Computed values

the Bethe-Salpeter equation (on r²SCAN's bands) run on ScGaCO (R3m) finished: S_1 exciton binding energy (BSE) = 0.362 eV, energy offset ΔE of the lowest optically bright exciton from the lowest singlet state = 0.000 meV, energy of the first non-dark singlet exciton relative to the lowest singlet = 0.000 meV, first bright exciton's total oscillator strength = 1.83 per nm³, oscillator strength of the first bright exciton along its strongest polarization direction = 2.8 per nm³, exciton singlet–triplet splitting = 76.6 meV
r²SCAN run on tetragonal ZrIrAl5 (P4/mmm, no. 123), H_i finished: H binding energy (one added atom) = -0.36 eV, ΔV on adding one H atom = 2.0 Å^3, change in total cell magnetisation on addition of one hydrogen atom = 0.00 μB
r²SCAN+rVV10 run on Cu2SnCl4 (I422) finished: formation enthalpy = -0.8 eV atom⁻¹
r²SCAN run on orthorhombic LaPtGeSi2 (Imm2, no. 44) finished: density ρ = 8.09 g/cm³, E_compound − E_competing phases = 45 meV/atom, cohesive energy = 5.40 eV atom⁻¹, density of states at the Fermi level = 0.24 per eV per atom
r²SCAN+rVV10 run on monoclinic RbGeBr3 (P21/m, no. 11) finished: density ρ = 3.91 g/cm³, E_compound − E_competing phases = -5 meV/atom, cohesive energy = 3.05 eV atom⁻¹
r²SCAN run on monoclinic Pt4BiAs4P2 (Cc, no. 9) finished: total magnetic moment per atom = 0.0 μ_B/atom
r²SCAN run on tetragonal CeCuAs2 (P4/nmm, no. 129) finished: maximum on-site magnetic moment = 0.78 μB, modulus of the electron spin polarization P(E_F) = 0.0 %
r²SCAN run on tetragonal LuRuSi (P4/nmm, no. 129) finished: total magnetic moment per atom = 0.0 μ_B/atom